Computed values

* TaN(001)/a-HfO₂/TaN(001) stack with 4.8 extra O atoms per nm², O atom (bonded to 3 Hf at 2.09 to 2.33 Å and 1 Ta at 2.10 Å; 2.0 Å into the amorphous HfO2 from the electrode's outer plane) in a stack: PBEsol ΔSCF on r2SCAN geometries (remark: atoms' shifts narrowly missed their lab check; one small model of the interface; the stack has a lower, rebuilt form; the shift's zero is unsure by a few tenths of an eV) oxygen 1s binding energy minus its average over the amorphous HfO₂ region 3 to 5.5 Å away from the metal 0.08 eV, initial-state O 1s binding-energy shift, referenced to the average in the a-HfO₂ at 3–5.5 Å from the metal 0.27 eV, screening contribution to the O 1s binding energy shift relative to the average at 3–5.5 Å from the metal in amorphous HfO₂ -0.19 eV
* amorphous SiO₂ with 4.1 OH/nm², band of the symmetric Si-O stretch of OH bonded to Si (mixed with the motion of the slab's own bonds; one mode per cell) at the reacting site after the step O-H* + SiMe3Cl → O-SiMe3* + HCl, supercell cross-section 1.5 nm²: rev-vdW-DF2 (remark: one small patch, and a learned potential made the glass; the product may have lower forms) mean length of the bonds involved in the stretch 1.636 Å
* anatase TiO₂(001) hydroxylated to 4.7 terminal OH per nm², etch step *Ti + *OH + HF(g) + NH3(g) → *Ti-F + H2O(g) + NH3(g) (HF turning OH into H2O, with NH3 as the proton's relay), 1.28 nm^2 surface supercell: transition-state theory on ωB97M-V//r2SCAN+rVV10 (remark: not checked against measurements; a barrierless path may exist; a higher saddle may lie on the way; the products lie above the transition state; the saddle covers only a later part of the step) log10 of the rate constant for crossing the barrier from the initial state, in s⁻¹, at 25 °C 11.5
* cobalt monosilicide (space group P2₁3, No. 198), bound F–vacancy pair, with the vacancy on the Co site,: r2SCAN+rVV10 on rescaled r2SCAN geometries (remark: not checked against measurements) base-10 logarithm of the number of vacancies per host atom needed to bind half of the fluorine atoms at 100 °C -41.0, base-10 logarithm of the number of vacancies per host atom needed to bind half of the fluorine atoms at 400 °C -23.1, base-10 logarithm of the number of vacancies per host atom needed to bind half of the fluorine atoms at 800 °C -14.7
* CH3OH adsorbed on Mo(111): rev-vdW-DF2 (remark: this method missed its lab check) binding energy to the surface (negative if bound) -0.91 eV, E_form (ref. CH₄(g), H₂O(g), H₂(g)) 0.27 eV
* PH₃ on Al-terminated θ-CuAl₂(001): r2SCAN+rVV10//rev-vdW-DF2 (remark: the same calculation in rev-vdW-DF2 missed its lab check on binding energies) Gibbs free energy change on adsorption (harmonic) at 200 °C and 10 Pa 0.51 eV, Gibbs free energy change on adsorption (harmonic) at 300 °C and 10 Pa 0.72 eV, Gibbs free energy change on adsorption (harmonic) at 400 °C and 10 Pa 0.93 eV
* low-density non-crystalline InGaZnO₄ (mass density 5.24 g/cm³), O atom (bonded to 1 In, 1 Ga and 1 Zn; 3.04 Å from the defect) at interstitial H (charge -1; as H on metal; nearest metals In at 1.8 Å, In at 2.9 Å, Zn at 3.3 Å, In at 3.4 Å and Zn at 3.5 Å): r2SCAN meta-GGA (remark: not checked against measurements; a learned potential made the glass; usually not the lowest form at this charge; without the cell's charged background, about 0.2 eV higher per unit of positive charge; with the core hole its sign may differ) initial-state contribution to the O 1s binding energy shift from the average over O atoms in the defect-free film -0.47 eV, initial-state ΔBE(O 1s) vs. the same atom without the defect -0.23 eV
* freestanding GaN thin film with (101̄0) orientation and 6 cation layers derived from the wurtzite structure (P63mc), 2×1 supercell, 2 HCl adsorbed on each surface per 33 Å² cell: one-shot HSE06 on r2SCAN+rVV10 orbitals and geometries (remark: not checked against measurements; sensitive to the arrangement of H) ionisation energy change ΔIE from the bare film (bulk band-edge reference, two-face average) 1.60 eV